DFT results

Task: estimate the HSE06 result for Ir2CoAl4 (R-3m).
Answer: N(E) within ~0.2 eV of E_F 0.422 states/eV per atom

Task: estimate the r²SCAN result for a v_S (q = 0) center (site 3 of 6) in a sheet of TaSn3S6Se2 (36-atom cell, from the pure elements).
Answer: defect formation enthalpy ΔH_f 1.9 eV

Q: What does r2SCAN+rVV10 give for the (11-20) facet of CoNiCuAl2 (P3m1) (7.8 Å film)?
A: The N(E) within ~0.2 eV of E_F is 0.668 states/eV per atom.

Task: estimate the PBEsol result for the (110) facet of ordered Mg0.2Zn0.8Sc (P4/mmm) (9.3 Å film).
Answer: E_vac − E_F 3.7 eV

Q: What does DD-RSH-CAM give for a N_O center (site 1 of 4) in MgNiP2O7 (C2) (1 in 21)?
A: The calculated HOMO-LUMO gap is 4.753 eV, the total magnetization of the cell is 7 Bohr magnetons and the max. atomic spin moment m_s is 1.861 Bohr magnetons.

Task: estimate the r²SCAN result for the (110) facet of zinc-blende AlAs (8.0 Å film).
Answer: E_surf 0.9 J/m²

Task: estimate the LAK result for a v_Sb (q = 0) center in ordered In0.25Ga0.5Al0.25Sb (I-42m) (32-atom cell, from the pure elements) (remark: doubtful: it includes the strain energy of another functional's geometry).
Answer: defect formation enthalpy ΔH_f 2.6 eV

Q: What does HISS give for the (001) facet of Au8CuIn2 (Immm) (11.8 Å film)?
A: The N(E) within ~0.2 eV of E_F is 0.302 states/eV per atom.

Task: estimate the HSE06 result for a (110) slab of Ti2WRh (about 9 Å thick).
Answer: calculated energy gap 0.0 eV

Q: What does PBEsol give for TaRh2Al (I4/mmm)?
A: The lowest optical-branch frequency at the BZ center (negative for an imaginary mode) is 138.0 cm-1.

Task: estimate the r2SCAN+rVV10 result for the (11-20) facet of CrRh3 (P-6m2) (8.0 Å film).
Answer: N(E) within ~0.2 eV of E_F 1.215 states/eV per atom

Task: estimate the r2SCAN+rVV10 result for ordered Sr0.75Ca0.25Al2 (P3m1).
Answer: N(E) within ~0.4 eV of E_F 0.452 states/eV per atom